Simulation summary

* LaYO3 (space group P2/m): DFT (r2SCAN) lattice constant a 6.006 Å, lattice constant b 3.818 Å, lattice constant c 6.570 Å, density 6.081 g/cm³, mean distance to the nearest neighbour 2.313 Å, β of the conventional cell 90.70 °
* Ti₂Ag₃ (space group No. 12): DFT-PBEsol lowest optical phonon at the zone centre (negative if imaginary) 115.0 cm⁻¹
* CoPtAl2 (space group Pmc21): PET-OMat-S (machine-learned potential) bulk modulus 149 GPa
* InGaS₃ (space group No. 36), -3% [100] uniaxial strain: HSE06+D3(BJ) (remark: without LO-TO splitting) highest zone-center phonon frequency 409 cm-1